Computed values

NiRuHfSi2 (space group I-4m2, No. 119)
functional: PBEsol
remark: without LO-TO splitting
top optical phonon: 543 cm-1

Al7AuCa2 (space group P-4m2, No. 115)
functional: OFR2
energy of formation: -0.34 eV/atom

ScCaGe2 (space group Amm2, No. 38), keeping the YScGe2 lattice
functional: PBEsol
electron-phonon coupling constant λ: 0.385
electrons' mean free path at 300 K: 5.282 nm

NbGaO4 (space group F-43m, No. 216)
functional: HSE06
energy of formation: -2.45 eV/atom

BiNaSSe (space group R3m, No. 160)
functional: GW (G₀W₀@HSE06)
calculated band gap: 2.19 eV

Cu2ZnGeTe2S2 (space group Fmm2)
functional: BEEF-vdW
energy of formation: -0.29 eV/atom

RuBa2H6 (space group Fm-3m, No. 225)
functional: DD-PBE0
calculated smallest direct gap: 4.103 eV

Na2AgCl3 (space group Immm)
functional: HSE06
lowest optical phonon at the zone centre (negative if imaginary): 58.10 cm⁻¹